Simulation summary

Formula; Space group; Case; Theory; Remark; Result
zirconium trialuminide (Al3Zr); I4/mmm; freestanding [110]-oriented nanowire, 0.96 nm in diameter,, D0₂₃-type, 24 atoms per period along the axis, Al18Zr6, T = 300 K, I ∥ wire axis; PBEsol on rescaled r²SCAN geometries; "not checked against measurements; functionals differ widely on its moments"; "ballistic-limit conductance (chemical potential shift Δμ = -0.2 eV) 2.84 G₀; ballistic-limit conductance (chemical potential shift Δμ = -0.1 eV) 1.84 G₀; ballistic-limit conductance (chemical potential shift Δμ = +0.1 eV) 4.71 G₀; ballistic-limit conductance (chemical potential shift Δμ = +0.2 eV) 3.98 G₀"
Pt2Al3; P-3m1; free-standing 1.03 nm diameter [10-10] nanowire, 38 atoms per repeat, as Al22Pt16, 300 K, current along the wire; PBEsol + non-self-consistent spin-orbit coupling on rescaled r²SCAN geometries; not checked against measurements; "ballistic conductance 3.90 G₀; area-normalized ballistic conductance 0.365 ×10¹⁵ S/m²; ballistic conductance per unit area normalised by its bulk value 0.769; fraction of bulk conductivity at the same constant scattering time 0.243"